First-principles data

| Compound | Symmetry | Case | Theory | Remark | Substitution energy [eV] |
|---|---|---|---|---|---|
| Ti₃B₄ | C2/m | In_Ti center (7-fold site), sublattice concentration 1/15 | r²SCAN-L | doubtful: it includes the strain energy of another functional's geometry | 3.67 |